Computed values

[LAK on r2SCAN geometries] InGaZnO4 (amorphous, low density, 4.75 g/cm³), O atom (bonded to 2 Ga and 1 Zn at 1.82 to 2.14 Å), sample 2, generated by quenching, no defect introduced (remark: such values missed their lab check; a learned potential made the glass): ¹⁷O C_Q = -5.12 MHz